Within r2SCAN, InTlAl3Sb5 (space group Imm2) is found to have a mass per unit volume of 5.240 g cm⁻³, an average distance from each atom to its closest neighbor of 2.719 angstrom, a lattice parameter along the a axis of 4.487 angstrom, a length of lattice vector b of 4.487 angstrom, a unit-cell parameter c of 31.77 angstrom and an average of the 4 shortest interatomic distances from the Tl site of 2.857 angstrom.